Computed values

r2SCAN gives chalcopyrite CuAlSe2 (space group I-42d) a theoretical E_gap of 1.5 eV. As measured, it has a band gap of 2.71 eV (chalcopyrite).